DFT results

Q: What does r2SCAN give for monoclinic V₂CuAl [P2₁/m]?
A: The mean V Bader volume is 12.4 Å³, the mean Cu Bader volume is 17.0 Å³ and the mean Al Bader volume is 10.8 Å³.

Q: What does r2SCAN give for monoclinic La₄RuRh₂ [C2/m]?
A: The La 5d partial density of states at the Fermi level per eV per La atom is 0.53, the La 4f partial density of states at the Fermi level per eV per La atom is 0.049, the Ru 4d partial density of states at the Fermi level per eV per Ru atom is 0.16 and the Rh 4d partial density of states at the Fermi level per eV per Rh atom is 0.16.

Q: What does r2SCAN give for Rh2AuAl [P4/mmm]?
A: The width of the photon-energy range with hyperbolic dispersion is 0.00 eV and the absorptive part ε_2 of the interband dielectric function averaged from 800 to 2500 nm is 28.

Q: What does r2SCAN give for BaRhPt2Ga4 [R-3m]?
A: The per-atom electron population of the occupied Ba(5p) states is 5.9, the centre of gravity of the occupied Ba 5p states with respect to the Fermi energy is -13.66 eV, the per-atom electron population of the occupied Rh(4d) states is 8.4, the centre of gravity of the occupied Rh 4d states with respect to the Fermi energy is -2.76 eV, the per-atom electron population of the occupied Pt(5d) states is 9.0 and the centre of gravity of the occupied Pt 5d states with respect to the Fermi energy is -3.80 eV.

Q: What does r2SCAN + spin-orbit coupling give for PaGeV2O8 [Cmm2]?
A: The magnetic polarization J (spin only) is 0.09 T.

Task: estimate the r2SCAN result for tetragonal Hf₂PdAg₃ [P4mm].
Answer: shear elastic modulus 49.6 GPa, Young modulus 133 GPa, transverse contraction ratio 0.34, calculated density 12.1 g/cm^3, B 142 GPa and universal elastic anisotropy (A_U) 3.7

Task: estimate the HSE06 result for monoclinic MgSeO₃·2H₂O [P2₁/c].
Answer: theoretical E_g 6.37 eV

Q: What does r2SCAN give for tetragonal Sc₂IrPd [P4/mmm] (remark: metallic, and in good metals electrons carry most of the heat)?
A: The Pugh ratio (K/G) is 2.81, the longitudinal sound velocity v_L is 4.85 km/s, the shear sound velocity is 2.38 km/s, the v_m is 2.68 km/s, the Debye characteristic temperature is 309 K and the amorphous limit of the lattice thermal conductivity is 0.80 W/mK.